| formula | system | functional | remark | result |
|---|---|---|---|---|
| bare Al(111) slab | surface Al atom (bonded to 9 Al, and to Ta of the adsorbate; 0.1 Å below the adsorbate-free surface's top heavy atom; one of 2 alike) beside the adsorbed product of the step TaCl5 → TaCl4* + Cl*, surface coverage 0.91 nm⁻² | r²SCAN ΔSCF on r²SCAN+rVV10 geometries | its lab check passed, but had no case like this; the product may have lower forms | Al 2p3/2 core-level binding energy (CLBE, Fermi-level reference, aligned to one measured peak) 72.39 eV; ΔBE(Al 2p3/2) vs. the substrate peak -0.26 eV; Al 2p3/2 core-level shift excluding final-state screening, relative to the same line of the substrate -0.31 eV; screening component of the substrate-referenced aluminum 2p3/2 binding-energy shift 0.05 eV |
| ZnO(0001) (wurtzite, hydroxylated, 5.6 bridging OH/nm²) | Al atom (bonded to 3 Cl, and to 2 O of the surface) of intact adsorbed AlCl3, surface coverage 0.92 nm⁻² | HSE06 ΔSCF on r²SCAN+rVV10 geometries | its lab check passed, but had no case like this; the slab has an unscreened polarization field; partly dissociated, with a bond stretched by over 18%; the slab's own field lowers the top's lines by roughly 0.2 eV against the substrate's; its calibration, in a metal, may not carry over; at best metastable, as a reacted form is lower; a bond of the surface opens | binding energy Eb of the aluminum 2p3/2 level with respect to the vacuum level of the surface without adsorbates (calibrated to one measured line) 77.84 eV |
| AlN(0001) with 0.75 F per top-layer Al atom | surface Al atom (bonded to 3 N and F; 1.8 Å below the adsorbate-free surface's top heavy atom) beside intact adsorbed AlMe2Cl, surface coverage 1.00 nm⁻² | PBEsol ΔSCF on r²SCAN+rVV10 geometries | its lab check passed, but had no case like this; the slab has an unscreened polarization field; the slab's own field lowers the top's lines by roughly 0.55 eV against the substrate's; its calibration, in a metal, may not carry over; at best metastable, as a reacted form is lower; a bond of the surface opens | binding energy Eb of the aluminum 2p3/2 level with respect to the vacuum level of the surface without adsorbates (calibrated to one measured line) 80.71 eV |
| bare Cu(111) slab | Al atom (in AlCl2; bonded to 2 Cl, and to 3 Cu of the surface) of the adsorbed product of the step AlCl3 → AlCl2* + Cl*, surface coverage 1.14 nm⁻² | RPBE ΔSCF on r²SCAN+rVV10 geometries | its lab check passed, but had no case like this; its calibration, in a metal, may not carry over; the product may have lower forms | Al 2p3/2 core-level binding energy (CLBE, Fermi-level reference, aligned to one measured peak) 73.55 eV |
| bare Pt(111) | Al atom (in AlCl2; bonded to 2 Cl, and to 2 Pt of the surface) of the adsorbed product of the step AlCl3 → AlCl2* + Cl*, coverage 0.94 per nm² | PBEsol ΔSCF on r²SCAN+rVV10 geometries | its lab check passed, but had no case like this; the program warned about the relaxation's electronic state; its calibration, in a metal, may not carry over; the product may have lower forms | Al 2p3/2 core-level binding energy (CLBE, Fermi-level reference, aligned to one measured peak) 73.08 eV |